Calculated properties

BiVCl6 [R-3, #148], uniaxial strain ε = -1% along [0001]
functional: DFT-PBEsol
net magnetic moment: 0.2 μB per atom

Fe4CoNi15 [P4/mmm, #123]
functional: vdW-DF2
net magnetic moment: 1.1 μB per atom

RbMnCl3 [P4/mbm, #127], uud spin arrangement
functional: hybrid DFT (HSE06)
net magnetic moment: 0.3 μB per atom

NpNi2Sn2 [I4/mmm]
functional: DFT (r2SCAN)
net magnetic moment: 0.0 μB per atom